At the LAK on r2SCAN geometries level, an O atom (bonded to 1 In and 2 Zn; 2.53 Å from the defect) at interstitial H (charge +1; as a hydroxyl; nearest metals In at 2.6 Å, In at 2.6 Å, Zn at 3.7 Å, Zn at 3.7 Å and Zn at 3.8 Å) in low-density non-crystalline InGaZnO4 (mass density 4.75 g/cm³) (remark: such values missed their lab check; a learned potential made the glass) shows a C_Q (e²qQ/h) of ¹⁷O of 4.33 MHz.
At the LAK on r2SCAN geometries level, an O atom (bonded to 2 In, 1 Ga and 1 Zn at 1.83 to 2.33 Å) in amorphous indium gallium zinc oxide with an atomic ratio of In:Ga:Zn = 10:1:1 (defect-free, quenched sample 2) (remark: such values missed their lab check; a learned potential made the glass) shows a C_Q (e²qQ/h) of ¹⁷O of 3.22 MHz.
At the DFT-r2SCAN level, an O atom (bonded to 4 In at 2.16 to 2.29 Å) in amorphous indium gallium zinc oxide with an atomic ratio of In:Ga:Zn = 3:1:1 (defect-free, quenched sample 4) (remark: such values missed their lab check; a learned potential made the glass) shows a C_Q (e²qQ/h) of ¹⁷O of 1.91 MHz and a quadrupole asymmetry parameter η of 0.26.
According to r2SCAN with semicore states, an O atom (bonded to 3 In and 1 Zn at 2.12 to 2.26 Å) in amorphous In-Ga-Zn oxide (In:Ga:Zn = 4:2:3) (defect-free, quenched sample 4) (remark: such values missed their lab check; a learned potential made the glass) has a C_Q (e²qQ/h) of ¹⁷O of -3.52 MHz.
At the DFT-r2SCAN level, an O atom (bonded to 2 In and 1 Zn; 3.65 Å from the defect) at an O vacancy (charge +2; the missing O was bonded to 1 In, 1 Ga and 1 Zn; nearest metals Zn at 2.3 Å, Ga at 2.7 Å, In at 3.0 Å, In at 3.1 Å and Ga at 3.4 Å) in amorphous indium gallium zinc oxide with an atomic ratio of In:Ga:Zn = 2:1:2 (remark: such values missed their lab check; a learned potential made the glass) shows a C_Q (e²qQ/h) of ¹⁷O of 4.05 MHz and a quadrupole asymmetry parameter η of 0.21.